Computed values

ZrMoO5 in C2/c, monoclinic; r²SCAN; bulk/shear modulus ratio 1.28; vl 4.43 km s⁻¹; shear-wave speed cs 2.74 km s⁻¹; mean acoustic wave velocity 3.02 km s⁻¹; Debye temperature TD 353 K; lower limit of lattice thermal conductivity 0.85 W/m·K
W3Co3N in Fd-3m, cubic; r²SCAN (remark: metallic, and in good metals electrons carry most of the heat); bulk/shear modulus ratio 2.43; vl 5.58 km s⁻¹; shear-wave speed cs 2.87 km s⁻¹; mean acoustic wave velocity 3.22 km s⁻¹; Debye temperature TD 420 K; lower limit of lattice thermal conductivity 1.2 W/m·K
DyCuOSe in P4/nmm, tetragonal; r²SCAN; bulk/shear modulus ratio 2.26; vl 4.26 km s⁻¹; shear-wave speed cs 2.25 km s⁻¹; mean acoustic wave velocity 2.51 km s⁻¹; Debye temperature TD 295 K; lower limit of lattice thermal conductivity 0.76 W/m·K
MoB2O6 in C2, monoclinic; r²SCAN; bulk/shear modulus ratio 1.50; vl 5.63 km s⁻¹; shear-wave speed cs 3.35 km s⁻¹; mean acoustic wave velocity 3.71 km s⁻¹; Debye temperature TD 500 K; lower limit of lattice thermal conductivity 1.4 W/m·K
Ca2ZnPN in P2_1/m, monoclinic; r²SCAN; bulk/shear modulus ratio 1.59; vl 6.15 km s⁻¹; shear-wave speed cs 3.60 km s⁻¹; mean acoustic wave velocity 3.99 km s⁻¹; Debye temperature TD 448 K; lower limit of lattice thermal conductivity 1.1 W/m·K
YAg3 in Pmmn; r²SCAN (remark: metallic, and in good metals electrons carry most of the heat); bulk/shear modulus ratio 3.34; vl 3.74 km s⁻¹; shear-wave speed cs 1.73 km s⁻¹; mean acoustic wave velocity 1.95 km s⁻¹; Debye temperature TD 213 K; lower limit of lattice thermal conductivity 0.54 W/m·K
Sc4BiSbN in Cmcm; r²SCAN (remark: metallic, and in good metals electrons carry most of the heat); bulk/shear modulus ratio 1.97; vl 4.88 km s⁻¹; shear-wave speed cs 2.68 km s⁻¹; mean acoustic wave velocity 2.99 km s⁻¹; Debye temperature TD 325 K; lower limit of lattice thermal conductivity 0.76 W/m·K
Hf3V8In in R3m, rhombohedral; r²SCAN (remark: metallic, and in good metals electrons carry most of the heat); bulk/shear modulus ratio 2.35; vl 4.46 km s⁻¹; shear-wave speed cs 2.32 km s⁻¹; mean acoustic wave velocity 2.60 km s⁻¹; Debye temperature TD 303 K; lower limit of lattice thermal conductivity 0.78 W/m·K
Mg3Au3Ga2 in C2/m; r²SCAN (remark: metallic, and in good metals electrons carry most of the heat); bulk/shear modulus ratio 4.01; vl 3.39 km s⁻¹; shear-wave speed cs 1.47 km s⁻¹; mean acoustic wave velocity 1.66 km s⁻¹; Debye temperature TD 189 K; lower limit of lattice thermal conductivity 0.52 W/m·K
TaNbPd6 in Pmm2, orthorhombic; r²SCAN (remark: metallic, and in good metals electrons carry most of the heat); bulk/shear modulus ratio 2.95; vl 5.07 km s⁻¹; shear-wave speed cs 2.45 km s⁻¹; mean acoustic wave velocity 2.75 km s⁻¹; Debye temperature TD 330 K; lower limit of lattice thermal conductivity 0.90 W/m·K
SrCa3Se4 in Cmmm, orthorhombic; r²SCAN+rVV10; bulk/shear modulus ratio 1.47; vl 4.95 km s⁻¹; shear-wave speed cs 2.95 km s⁻¹; mean acoustic wave velocity 3.27 km s⁻¹; Debye temperature TD 325 K; lower limit of lattice thermal conductivity 0.67 W/m·K
CaMn2Si2 in I4/mmm, tetragonal; r²SCAN (remark: metallic, and in good metals electrons carry most of the heat); bulk/shear modulus ratio 1.21; vl 6.19 km s⁻¹; shear-wave speed cs 3.88 km s⁻¹; mean acoustic wave velocity 4.27 km s⁻¹; Debye temperature TD 489 K; lower limit of lattice thermal conductivity 1.1 W/m·K
MgIn3Ga in P-1, triclinic; r²SCAN (remark: metallic, and in good metals electrons carry most of the heat); bulk/shear modulus ratio 3.17; vl 3.17 km s⁻¹; shear-wave speed cs 1.50 km s⁻¹; mean acoustic wave velocity 1.68 km s⁻¹; Debye temperature TD 175 K; lower limit of lattice thermal conductivity 0.42 W/m·K
Sr3ZnCoO6 in C2/c, monoclinic; r²SCAN+U; bulk/shear modulus ratio 2.18; vl 5.98 km s⁻¹; shear-wave speed cs 3.19 km s⁻¹; mean acoustic wave velocity 3.57 km s⁻¹; Debye temperature TD 453 K; lower limit of lattice thermal conductivity 1.3 W/m·K
Sr2LaGa4 in Immm; r²SCAN (remark: metallic, and in good metals electrons carry most of the heat); bulk/shear modulus ratio 1.43; vl 4.01 km s⁻¹; shear-wave speed cs 2.41 km s⁻¹; mean acoustic wave velocity 2.67 km s⁻¹; Debye temperature TD 262 K; lower limit of lattice thermal conductivity 0.53 W/m·K
La2In3Sn3 in Pmmm; r²SCAN (remark: metallic, and in good metals electrons carry most of the heat); bulk/shear modulus ratio 2.13; vl 3.54 km s⁻¹; shear-wave speed cs 1.90 km s⁻¹; mean acoustic wave velocity 2.13 km s⁻¹; Debye temperature TD 210 K; lower limit of lattice thermal conductivity 0.45 W/m·K